Computed values

Crystal; Space group; Method; Result
orthorhombic BaNi2Al5; Immm; DFT-r2SCAN; "absorption of a small sphere in water (400 to 700 nm) 16 μm²/μm³; absorption of a small sphere in water (700 to 1350 nm) 5.9 μm²/μm³"
orthorhombic Nb5Rh; Cmmm; DFT-r2SCAN; states at the Fermi level 0.64 per eV per atom
trigonal BaGaIrO6; P312; DFT-r2SCAN; net magnetic moment 0.00 μB per atom
tetragonal BaZn2Sn2; I4/mmm; DFT-r2SCAN; "interband ε2 (0.5 eV) 21; interband ε2 (0.75 eV) 17; interband ε2 (1 eV) 18; interband ε2 (1.25 eV) 24; interband ε2 (1.5 eV) 28; interband ε2 (2 eV) 24"
triclinic Pr2Mn3Sb4S12; P-1; DFT-r2SCAN; bulk modulus 41 GPa
tetragonal AgAuO2; I4_122; DFT-HSE06; calculated band gap 0.57 eV
trigonal BaZnMo2O8; P-3m1; DFT-r2SCAN; bulk modulus 64 GPa
monoclinic In2AlCrSe6; C2/c; DFT-r2SCAN; "mean Bader basin volume (In) 20.7 Å³; mean Bader basin volume (Al) 5.6 Å³; mean Bader basin volume (Cr) 11.3 Å³; mean Bader basin volume (Se) 30.9 Å³"
Pb10ZnCr6Si2O32F2; P-1; DFT-r2SCAN; "electrons per atom (filled shells, Pb 6s) 1.8; band centre from the valence band top (filled shells, Pb 6s) -4.95 eV; electrons per atom (filled shells, Pb 6p) 0.8; band centre from the valence band top (filled shells, Pb 6p) -3.05 eV; electrons per atom (filled shells, Zn 3d) 9.9; band centre from the valence band top (filled shells, Zn 3d) -3.86 eV"
tetragonal AuGaAl; P4/nmm; DFT-r2SCAN; calculated band gap 0.00 eV
rhombohedral Rb6IF12; R-3; DFT-r2SCAN; formation energy -2.32 eV per atom
triclinic BiMn(BO3)2; P-1; r2SCAN+U; "gap slope with pressure -4.0 meV/GPa; calculated gap slope with log volume 0.55 eV; calculated least direct gap slope with log volume 0.26 eV; log moment slope with log volume 0.28; hydrostatic bulk modulus 139 GPa"
tetragonal ordered BaMg0.5Zn0.5; P4/mmm; DFT-r2SCAN; "states at the Fermi level per eV per atom of its element (Ba 5d) 0.96; states at the Fermi level per eV per atom of its element (Zn 3d) 0.004"
orthorhombic ordered FrBr0.8Cl0.2; Immm; r2SCAN+rVV10; "electron density of states mass 0.34 m_e; effective density of conduction states at 300 K 5e+18 per cm³; distance to the next conduction band 1.03 eV; hole mass 2.4 m_e; hole density of states mass 8.1 m_e; effective density of valence states at 300 K 5.7e+20 per cm³"
Ca3RhAl3Si2; P-62m; DFT-r2SCAN; "interband ε2 (3 eV) 13; interband ε2 (5 eV) 7.1"
RbSrMnBr5; C2/c; r2SCAN+U+rVV10; "mean Bader charge (Rb) 0.87 e; mean Bader charge (Sr) 1.59 e; mean Bader charge (Mn) 1.32 e; mean Bader charge (Br) -0.76 e"
triclinic Co2Fe3Sn(PO4)6; P1; r2SCAN+U; formation energy -2.12 eV per atom
orthorhombic MnGa2WO8; Cmmm; r2SCAN+U; "elastic constant (C44) 105 GPa; elastic constant (C55) 127 GPa; elastic constant (C66) 42.3 GPa"
orthorhombic ZnSc2S4; Pnma; DFT-r2SCAN; "electrons per atom (filled shells, Zn 3d) 10; band centre from the valence band top (filled shells, Zn 3d) -6.25 eV; electrons per atom (filled shells, Sc 3d) 1.5; electrons per atom (filled shells, S 3p) 4.9; band centre from the valence band top (filled shells, S 3p) -2.26 eV"
hexagonal La2RhPtP2; P-6m2; DFT-r2SCAN; "permittivity at 633 nm (ε1) 1.6; permittivity at 633 nm (ε2) 9.6"
orthorhombic TbNi(SO4)(OH)3; P2_12_12_1; r2SCAN+U shifted to the HSE06 gap; "refractive index at 589 nm (along a) 1.70; refractive index at 589 nm (along b) 1.70; refractive index at 589 nm (along c) 1.69"
monoclinic Sr2Ca2Ni3C5; C2/m; DFT-r2SCAN; elastic constant (C46) -2.2 GPa
Zr4IrN2; Cmcm; DFT-r2SCAN; "nearest neighbours (Zr–N) 2.26 Å; nearest neighbours (Zr–Ir) 2.64 Å"
La2Ru2Al; Immm; DFT-r2SCAN; "unscreened plasma energy of free electrons 4.19 eV; least unscreened plasma energy over polarisations 3.24 eV; lowest plasmon 12.03 eV; sunlight absorbed by an opaque piece 43 %; daylight through a 10 nm film 20 %; width of hyperbolic range 0.00 eV"